[PET-MAD-S 1.6 (machine-learned potential)] tetragonal ordered MoRh₆Sn₀.₅Ge₀.₅ [I4/mmm, #139]: isotropic shear modulus μ (Hill approximation) = 109.8 GPa, VRH Young's modulus = 283.5 GPa, maximum phonon frequency at Γ (simulation cell) = 252.9 cm^-1, energy relative to the composition-weighted average of MoRh₆Sn and MoRh₆Ge in their P4/mmm forms = 5.301 meV per atom, ν (Hill average) = 0.291, polycrystalline P-wave velocity = 5.611 km s⁻¹
[PET-MAD-S 1.6 (machine-learned potential)] hexagonal V₂ZnN [P6₃/mmc, #194]: isotropic shear modulus μ (Hill approximation) = 85.92 GPa, VRH Young's modulus = 216.1 GPa, elastic stiffness coefficient c11 = 248.4 GPa, elastic stiffness coefficient c12 = 77.05 GPa, elastic stiffness coefficient c13 = 112.0 GPa, elastic stiffness coefficient c33 = 238.8 GPa
[MACE-MPA-0 (machine-learned potential)] tetragonal Ba₂Ca₂SbBiS [I4mm, #107]: isotropic shear modulus μ (Hill approximation) = 19.74 GPa, VRH Young's modulus = 48.32 GPa, elastic stiffness coefficient c11 = 69.39 GPa, elastic stiffness coefficient c12 = 12.12 GPa, elastic stiffness coefficient c13 = 8.98 GPa, elastic stiffness coefficient c33 = 64.31 GPa
[MACE-MPA-0 (machine-learned potential)] GaSn2Bi [I-42d]: isotropic shear modulus μ (Hill approximation) = 9.13 GPa, VRH Young's modulus = 25.33 GPa, elastic stiffness coefficient c11 = 45.73 GPa, elastic stiffness coefficient c12 = 32.72 GPa, elastic stiffness coefficient c13 = 32.83 GPa, elastic stiffness coefficient c33 = 48.02 GPa
[PET-OMAD-S (machine-learned potential)] hexagonal BaMgCu [P-62m, #189]: isotropic shear modulus μ (Hill approximation) = 7.61 GPa, VRH Young's modulus = 20.94 GPa, elastic stiffness coefficient c11 = 31.05 GPa, elastic stiffness coefficient c12 = 25.91 GPa, elastic stiffness coefficient c13 = 24.50 GPa, elastic stiffness coefficient c33 = 45.90 GPa
[PET-OMat-S (machine-learned potential)] tetragonal La₅As₄S [I4/mmm, #139]: isotropic shear modulus μ (Hill approximation) = 37.69 GPa, VRH Young's modulus = 95.21 GPa, elastic stiffness coefficient c11 = 114.5 GPa, elastic stiffness coefficient c12 = 62.79 GPa, elastic stiffness coefficient c13 = 22.92 GPa, elastic stiffness coefficient c33 = 156.4 GPa
[DFT (PBEsol)] trigonal CsCaSbCl₆ [P312, #149]: isotropic shear modulus μ (Hill approximation) = 4.37 GPa, VRH Young's modulus = 11.78 GPa, elastic stiffness coefficient c11 = 24.00 GPa, elastic stiffness coefficient c12 = 15.34 GPa, elastic stiffness coefficient c13 = 9.23 GPa
[PET-MAD-S 1.6+D3(BJ) (machine-learned potential)] monoclinic In₆GaAsP₂Sb₄ [Cm, #8]: isotropic shear modulus μ (Hill approximation) = 24.85 GPa, VRH Young's modulus = 64.21 GPa, maximum phonon frequency at Γ (simulation cell) = 319.8 cm^-1, energy relative to the composition-weighted average of In₆GaAs₃Sb₄ and In₆GaP₃Sb₄ in their Cm forms = -2.872 meV per atom, ν (Hill average) = 0.292, Vickers hardness H_V from an empirical formula = 3.753 GPa
[PET-OMat-S (machine-learned potential)] Sr2GaGeN [P21/m]: isotropic shear modulus μ (Hill approximation) = 31.87 GPa, VRH Young's modulus = 78.23 GPa, ν (Hill average) = 0.227, polycrystalline P-wave velocity = 4.429 km s⁻¹, aggregate shear-wave velocity V_S = 2.631 km s⁻¹, Debye temperature from elastic wave velocities = 301.0 K
[PET-OMat-S (machine-learned potential)] Co8ZnCdSi6 [R3]: isotropic shear modulus μ (Hill approximation) = 79.06 GPa, VRH Young's modulus = 207.2 GPa, elastic stiffness coefficient c11 = 294.4 GPa, elastic stiffness coefficient c12 = 133.3 GPa, elastic stiffness coefficient c13 = 126.0 GPa, elastic stiffness coefficient c33 = 278.1 GPa
[PET-OMat-S (machine-learned potential)] Y2Ag2Sn [P4/mbm]: isotropic shear modulus μ (Hill approximation) = 25.52 GPa, VRH Young's modulus = 68.01 GPa, elastic stiffness coefficient c11 = 102.2 GPa, elastic stiffness coefficient c12 = 54.85 GPa, elastic stiffness coefficient c13 = 54.85 GPa, elastic stiffness coefficient c33 = 80.36 GPa
[DFT (PBEsol)] trigonal YScCu₂O₄ [P-3m1, #164]: isotropic shear modulus μ (Hill approximation) = 38.25 GPa, VRH Young's modulus = 104.9 GPa, elastic stiffness coefficient c11 = 193.8 GPa, elastic stiffness coefficient c12 = 72.85 GPa, elastic stiffness coefficient c13 = 102.8 GPa